1. Y3GaN (space group Pm-3m): DFT-LDA lowest Γ-point phonon frequency excluding acoustic modes (imaginary reported as negative) 110.5 cm⁻¹
2. In5As4Sb (space group R3m), uniaxially strained by +1.5% along [11-20]: HSE06 hybrid DFT volume 30.0 Å3/atom
3. Mg2YSi2 (space group P4/mmm), ε_biax = -0.8% in the (001) plane: r2SCAN meta-GGA lowest Γ-point phonon frequency excluding acoustic modes (imaginary reported as negative) 151.9 cm⁻¹
4. GaAlP2 (space group I-42d): DFT (PBEsol) static dielectric constant 11.5